Formula  Space group  Functional  Mean electron mass [m_e]
C4H4Mo2N2O6  Pbca  r²SCAN+rVV10  0.49
Cs2SiB4O9  C2  DFT (r2SCAN)  0.61
C23H13NO2  P21/m  r²SCAN+rVV10  10.00
Cs2Ho2HfS6  C2/m  r²SCAN+rVV10  0.64
Mg2Am3Sb3O14  R-3m  DFT (r2SCAN)  6.00
CdP2  I4122  DFT (r2SCAN)  0.32
CaV4O4(PO4)4  P-1  r²SCAN+U  3.30
Tl3Tm2ScS6  C2/m  DFT (r2SCAN)  0.88